Calculated properties

Within PET-OMAD-S (machine-learned potential), MgCd2Sn2Se5 (R3m, rhombohedral) (R3m configuration, 30% heteroatomic pairs) is found to have a bulk modulus B0 of 58 GPa.

Within r2SCAN, InGa4Al2Sb7 (R3m, rhombohedral) (-1.5% isotropic strain within the (0001) plane) is found to have a cell length a of 4.326 Å, a lattice parameter c of 75.87 Å, a ρ of 5.267 g/cc, an average nearest-neighbor distance ⟨dNN⟩ of 2.659 Å, a shortest In–neighbor distance in the first coordination shell of 2.742 Å and a longest In–neighbour distance in the first coordination sphere of 2.821 Å.

C8H18P2O4 (C2/m, monoclinic) was studied in r2SCAN+D3(BJ), where its ΔHf equals -0.40 eV/atom.

Within PET-OMAD-S (machine-learned potential), HfSn2TiS8 (C2/m, monoclinic) is found to have a bulk modulus B0 of 40 GPa.

Within BEEF-vdW, TaNb2SiC4 (P3m1, trigonal) (P3m1 configuration, 20% heteroatomic pairs) is found to have a calculated energy gap of 0.00 eV.

Within LDA, MgNi2O4 (I41/a, tetragonal) (nonmagnetic calculation) is found to have a calculated energy gap of 0.00 eV.

Within r2SCAN, rock-salt zinc sulfide (remark: doubtful: the gap is so narrow that the bands may be crossed or inverted) is found to have a calculated Eg (direct) of 2.781 eV. Experimentally, ZnS (zinc blende, F-43m) has a band gap of 3.7 eV.

Within TASK, InAl7As7P (Cm, monoclinic) is found to have a calculated Eg (direct) of 2.416 eV.

Sr2MgCd3 (Cm, monoclinic) was studied in PET-OMat-S (machine-learned potential), where its ΔHf equals -0.29 eV/atom.

Within r2SCAN, Sc3Cu4 (I4/mmm, tetragonal) (+0.8% isotropic strain within the (001) plane) is found to have a calculated energy gap of 0.00 eV.

Within PET-OMat-S (machine-learned potential), IrCo8 (I4/mmm, tetragonal) (16 GPa) is found to have a volume per atom of 10.1 Å3/atom.

Within PBEsol, Cu4Al (P213, cubic) (biaxially strained by +2% in the (110) plane, cell otherwise fixed) is found to have a strain energy per atom of 9.079 meV per atom and a half-trace of the in-plane stress tensor (compression negative) of 5.823 GPa.

Within SevenNet-l3i5 (machine-learned potential), RuAsP (P2/m, monoclinic) is found to have a volume per atom of 15.9 Å3/atom.

Within PBE0, KNaMnCl6 (C2) (spins up-up-down) is found to have a net spin moment of 0.11 Bohr magnetons per atom.

Ag2AsOF5 (Imm2, orthorhombic) (biaxially strained by +2% in the (001) plane, cell otherwise fixed) was studied in PBEsol, where its median energy of optical transitions equals 9.053 eV, its strain energy per atom equals 2.399 meV per atom and its half-trace of the in-plane stress tensor (compression negative) equals 1.622 GPa.

Within HISS, Ni3Pd3AgBi (Amm2, orthorhombic) (nonmagnetic calculation) is found to have a calculated energy gap of 0.00 eV.